Computed values

formation of the NHCl⁺/Cl⁻ ion pair in electron collisions with free NHCl₂ molecules by B2GP-PLYP-D3(BJ)//ωB97X-D3(BJ) (remark: not checked against measurements; a ground state's spin is unsure) → thermodynamic threshold (T = 0 K) 8.82 eV
formation of the SbOBr⁺/O⁻ ion pair in electron collisions with free SbO₂Br molecules by r2SCAN-D4//ωB97X-D3(BJ) (remark: not checked against measurements) → thermodynamic threshold (T = 0 K) 10.58 eV
gas-phase dissociative ionization e⁻ + nPrCHO → CH3CH2CH2CO⁺ + H + 2 e⁻, parent molecule: butanal by PBE0-D3(BJ)//ωB97X-D3(BJ) → thermodynamic threshold (T = 0 K) 10.34 eV
the gas-phase dissociative electron attachment e⁻ + AsCl2(SH) → AsCl2⁻ + SH by PBE0-D3(BJ)//ωB97X-D3(BJ) (remark: not checked against measurements; a ground state's spin is unsure) → thermodynamic threshold (T = 0 K) 0.83 eV
gas-phase DEA pathway from Re(OH)₂ to the fragment anion OH⁻ and its neutral counterpart Re(OH) by PBE0-D3(BJ)//ωB97X-D3(BJ) (remark: not checked against measurements; a ground state's spin is unsure) → thermodynamic threshold (T = 0 K) 2.95 eV
dissociative electron capture by gaseous CoCl(CO)₃ to form the CoCl(CO)₂⁻ anion and neutral CO by PBE0-D3(BJ)//ωB97X-D3(BJ) (remark: not checked against measurements; a ground state's spin is unsure) → thermodynamic threshold (T = 0 K) -0.78 eV
electron-attachment-induced fragmentation of vapor-phase MnO₃ into MnO₂⁻ and neutral O by r2SCAN-D4//ωB97X-D3(BJ) (remark: not checked against measurements; the double hybrid and the other functionals disagree) → thermodynamic threshold (T = 0 K) 2.34 eV
ionizing electron–Fe(OH)₂ collision producing Fe(OH) + OH⁺ + 2e in the gas phase by B2GP-PLYP-D3(BJ)//ωB97X-D3(BJ) (remark: not checked against measurements; a ground state's spin is unsure) → thermodynamic threshold (T = 0 K) 17.48 eV
gas-phase dissociative ionization e⁻ + Ru(NMe2) → Ru + NMe2⁺ + 2 e⁻ by PBE0-D3(BJ)//ωB97X-D3(BJ) (remark: not checked against measurements; an atom's spin-orbit lowering may be too small; a ground state's spin is unsure; the ion is taken intact, though it has a lower isomer) → thermodynamic threshold (T = 0 K) 10.88 eV
the gas-phase dissociative electron attachment e⁻ + AlMe2(NMe2) → AlMe(NMe2)⁻ + CH3 by ωB97M-V//ωB97X-D3(BJ) (remark: not checked against measurements) → thermodynamic threshold (T = 0 K) 2.62 eV
the gas-phase dissociative electron attachment e⁻ + In(PH3) → In⁻ + PH3 by ωB97M-V//ωB97X-D3(BJ) (remark: not checked against measurements; an atom's spin-orbit lowering may be too small) → thermodynamic threshold (T = 0 K) -0.23 eV
dissociative ionization of gas-phase RuHF₂ by electron impact to give RuF₂⁺ + H + 2e⁻ by r2SCAN-D4//ωB97X-D3(BJ) (remark: not checked against measurements) → thermodynamic threshold (T = 0 K) 12.69 eV
dissociative electron capture by gaseous Mg(CF₃)Cl to form the MgCl⁻ anion and neutral CF₃ by B2GP-PLYP-D3(BJ)//ωB97X-D3(BJ) (remark: not checked against measurements) → thermodynamic threshold (T = 0 K) 1.21 eV
gas-phase dissociative ionization e⁻ + TiCl3(acac) → TiCl2(acac) + Cl⁺ + 2 e⁻, acac: acetylacetonato by PBE0-D3(BJ)//ωB97X-D3(BJ) (remark: not checked against measurements) → thermodynamic threshold (T = 0 K) 15.96 eV
dissociative attachment process e + ScFCl₂ → F⁻ + ScCl₂ in the gas phase by PBE0-D3(BJ)//ωB97X-D3(BJ) (remark: not checked against measurements) → thermodynamic threshold (T = 0 K) 3.47 eV
gas-phase dissociative electron attachment e⁻ + MeCp → C6H6⁻ (SMILES CC1=CC=C[C]1) + H, parent molecule: methylcyclopentadienyl radical by PBE0-D3(BJ)//ωB97X-D3(BJ) (remark: not checked against measurements) → thermodynamic threshold (T = 0 K) 3.16 eV